DFT results

compound  space group  case  functional  remark  highest zone-center phonon [cm⁻¹]
SnSi2C3  #36  -  PET-OMAD-S (machine-learned potential)  without LO-TO splitting  807
intermetallic BiAuNiSn  #156  -  PET-OMat-S (machine-learned potential)  without LO-TO splitting  207
CdZnSe2 (cadmium zinc selenide)  #160  cell parameters taken from MgZnSe2  DFT (PBEsol)  without LO-TO splitting  226
Ga2AlAs3 (gallium aluminum arsenide)  #44  uniaxially strained by +1.6% along [010], zero transverse strain  DFT (PBEsol)  without LO-TO splitting  348
HfNbZr2S8 (hafnium niobium zirconium sulfide)  #21  -  PET-MAD-S 1.6 (machine-learned potential)  without LO-TO splitting  418
Mg2SnGeO6  #146  pressurized to 2 GPa  SevenNet-0 (machine-learned potential)  without LO-TO splitting  638
spinel Y2CdS4  #227  under biaxial strain of -3% in the (001) plane  r2SCAN meta-GGA  without LO-TO splitting  345
MoReB2 (molybdenum rhenium boride)  #109  -  MACE-MPA-0 (machine-learned potential)  without LO-TO splitting  650